[r²SCAN] Na2Li2HfO4 (C2/m): theoretical band gap = 3.86 eV
[HSE06] NaAlS₂ (P3̄m1): theoretical band gap = 3.71 eV
[r²SCAN] V5Au (Cmmm): theoretical band gap = 0.00 eV
[PBEsol+DMFT] CsTiO6I (P312), -3% biaxial strain in the (0001) plane: theoretical band gap = 3.60 eV